DFT results

Task: estimate the CHGNet 0.3.0 (machine-learned potential) result for fluorite-type LuH2 [Fm-3m] (+1% biaxial strain in the (111) plane, other dimensions held).
Answer: lowest optical-branch frequency at the BZ center (negative for an imaginary mode) 494.0 1/cm

Q: What does RPBE give for Ru?
A: The lowest optical-branch frequency at the BZ center (negative for an imaginary mode) is 186.6 1/cm.

Task: estimate the PET-OMAD-S (machine-learned potential) result for Hf3WGe3Si5 [P2].
Answer: lowest optical-branch frequency at the BZ center (negative for an imaginary mode) 83.87 1/cm

Task: estimate the DFT (PBE) result for fluorite TiO2 [Fm-3m].
Answer: lowest optical-branch frequency at the BZ center (negative for an imaginary mode) -62.80 1/cm

Task: estimate the DFT (PBE) result for Pt2SSe [P-6m2] (on the lattice of Ni2SSe).
Answer: lowest optical-branch frequency at the BZ center (negative for an imaginary mode) 82.76 1/cm

Q: What does CHGNet 0.3.0 (machine-learned potential) give for CoAl3 [Pm-3m] (+3% uniaxial strain along [111], other dimensions held)?
A: The lowest optical-branch frequency at the BZ center (negative for an imaginary mode) is -154.6 1/cm.

Task: estimate the SevenNet-0 (machine-learned potential) result for Be3ZnO3S [Pm].
Answer: lowest optical-branch frequency at the BZ center (negative for an imaginary mode) 100.3 1/cm

Task: estimate the MACE-MPA-0 (machine-learned potential) result for ordered LiTa0.5Nb0.5S3 [R3].
Answer: lowest optical-branch frequency at the BZ center (negative for an imaginary mode) 42.21 1/cm

Task: estimate the MACE-MPA-0 (machine-learned potential) result for Ba3RhTaO7 [I4mm].
Answer: lowest optical-branch frequency at the BZ center (negative for an imaginary mode) 28.80 1/cm

Q: What does rigid-ion Morse (force field) give for MnZnSn2O6 [R3]?
A: The lowest optical-branch frequency at the BZ center (negative for an imaginary mode) is 132.6 1/cm.

Task: estimate the SevenNet-l3i5 (machine-learned potential) result for Sr2H2ClBr [P4mm] (+2.25% shear strain between [110] and [001]).
Answer: lowest optical-branch frequency at the BZ center (negative for an imaginary mode) 79.10 1/cm

Q: What does PET-OMat-S (machine-learned potential) give for ordered NiGe0.5Si0.5 [P2_1]?
A: The lowest optical-branch frequency at the BZ center (negative for an imaginary mode) is 87.53 1/cm.

Task: estimate the DFT (PBE) result for Cu2BrI [Pmc21].
Answer: lowest optical-branch frequency at the BZ center (negative for an imaginary mode) 32.61 1/cm

Task: estimate the DFT (PBEsol) result for ordered SrHf0.5Zr0.5O3 [I4/m].
Answer: lowest optical-branch frequency at the BZ center (negative for an imaginary mode) -78.16 1/cm, direction-averaged optical dielectric constant 4.561, long-wavelength refractive index n∞ averaged over polarisation directions 2.136 and refractive index difference ne − no 0.034

Q: What does DFT-LDA give for cubic perovskite BaZrO3 (+2.4% uniaxial strain along [111], other dimensions held)?
A: The lowest optical-branch frequency at the BZ center (negative for an imaginary mode) is 79.12 1/cm and the direction-averaged optical dielectric constant is 4.932.
In the lab, unstrained BaZrO3 (Pm-3m) shows an electronic permittivity of 4.

Q: What does PET-MAD-S 1.6 (machine-learned potential) give for AgTaO3 [Pm-3m] (on the lattice of KTaO3)?
A: The lowest optical-branch frequency at the BZ center (negative for an imaginary mode) is -97.97 1/cm.

Task: estimate the PET-OMat-S (machine-learned potential) result for LiPdGa2 [Fm-3m] (at 5 GPa).
Answer: lowest optical-branch frequency at the BZ center (negative for an imaginary mode) 157.4 1/cm

Q: What does PET-OMat-S (machine-learned potential) give for Ta4NbTiC4 [C2/m]?
A: The lowest optical-branch frequency at the BZ center (negative for an imaginary mode) is 91.96 1/cm.

Task: estimate the r2SCAN meta-GGA result for Cu3N [Pm-3m] (-3.6% uniaxial strain along [001]).
Answer: lowest optical-branch frequency at the BZ center (negative for an imaginary mode) 76.47 1/cm

Q: What does PET-OMat-S (machine-learned potential) give for a sheet of WSSe (-2% biaxial strain in its plane)?
A: The lowest optical-branch frequency at the BZ center (negative for an imaginary mode) is 198.7 1/cm.

Task: estimate the r2SCAN meta-GGA result for NaCuSe [P4/nmm].
Answer: lowest optical-branch frequency at the BZ center (negative for an imaginary mode) 45.97 1/cm

Q: What does DFT (PBE) give for ordered Ge0.4Si0.6 [C2/m]?
A: The lowest optical-branch frequency at the BZ center (negative for an imaginary mode) is 86.01 1/cm.

Q: What does PET-MAD-S 1.6 (machine-learned potential) give for NiSi2 [Fm-3m] (+3% biaxial strain in the (001) plane, other dimensions held)?
A: The lowest optical-branch frequency at the BZ center (negative for an imaginary mode) is 273.5 1/cm.

Task: estimate the DFT-LDA result for YSc2Al2N5 [Imm2].
Answer: lowest optical-branch frequency at the BZ center (negative for an imaginary mode) -182.7 1/cm

Task: estimate the DFT (PBE) result for Te-I (-2.25% uniaxial strain along [11-20], other dimensions held).
Answer: lowest optical-branch frequency at the BZ center (negative for an imaginary mode) 77.80 1/cm

Q: What does PET-OMat-S (machine-learned potential) give for VPtSi [F-43m]?
A: The lowest optical-branch frequency at the BZ center (negative for an imaginary mode) is 231.5 1/cm.

Q: What does MACE-MPA-0+D3(BJ) (machine-learned potential) give for ordered PbHf0.5Zr0.5O3 [P4/mmm] (at 9 GPa)?
A: The lowest optical-branch frequency at the BZ center (negative for an imaginary mode) is -117.7 1/cm.

Task: estimate the DFT (PBE) result for ilmenite-type ZnGeO3 [R-3].
Answer: lowest optical-branch frequency at the BZ center (negative for an imaginary mode) 117.0 1/cm

Task: estimate the DFT (PBE) result for In4PN3 [P-43m].
Answer: lowest optical-branch frequency at the BZ center (negative for an imaginary mode) 93.78 1/cm

Q: What does DFT (PBE) give for PbSn [R-3m]?
A: The lowest optical-branch frequency at the BZ center (negative for an imaginary mode) is 31.36 1/cm.

Q: What does MACE-MPA-0 (machine-learned potential) give for a sheet of InGaSe2 (+2.25% biaxial strain in its plane)?
A: The lowest optical-branch frequency at the BZ center (negative for an imaginary mode) is 48.79 1/cm.

Task: estimate the MACE-MPA-0 (machine-learned potential) result for TaNb3CB3 [R3m].
Answer: lowest optical-branch frequency at the BZ center (negative for an imaginary mode) 116.4 1/cm